{"formula": "rhombohedral Si3H12GaN", "sg": "R3m, No. 160", "xc": "DD-r2SCANH", "theoretical electronic band gap [eV]": 7.54}
{"formula": "SnPbSeTe", "sg": "Pmn21", "xc": "rSCAN", "theoretical electronic band gap [eV]": 0.82}
{"formula": "Nb2PtPd3", "sg": "Pmm2", "xc": "DFT-r2SCAN", "remark": "without LO-TO splitting", "highest phonon wavenumber at q = 0 (without LO–TO splitting) [cm^-1]": 207}
{"formula": "tetragonal Ag8W", "sg": "I4/mmm, No. 139", "xc": "DFT-r2SCAN", "remark": "without LO-TO splitting", "highest phonon wavenumber at q = 0 (without LO–TO splitting) [cm^-1]": 155}